Computed values

Task: estimate the r²SCAN+rVV10 result for Mg8Zr2As3Se7 (R3m) (no spin).
Answer: energy of formation -1.35 eV per atom

Q: What does r²SCAN+rVV10 give for InAlS3 (R3m)?
A: The volume is 21.8 Å³ per atom.